- Ti4VO8 (P1): HSE calculated electronic band gap 1.23 eV
- Ba6P2N (P21/c): HSE calculated electronic band gap 0.24 eV
- GaRhSe3 (P21/m): r2SCAN+rVV10 calculated electronic band gap 0.91 eV
- Ag2In3Ga9 (Immm): r²SCAN calculated electronic band gap 0.00 eV
- Rb4BiPu3O12 (I4/mmm): HSE calculated electronic band gap 1.98 eV
- Fr2KLaBr6 (Fm-3m): HSE calculated electronic band gap 5.30 eV
- CrZrTi2S6 (R3): HSE calculated electronic band gap 0.24 eV
- MgVP2O7 (P21/c): r2SCAN+U calculated electronic band gap 3.17 eV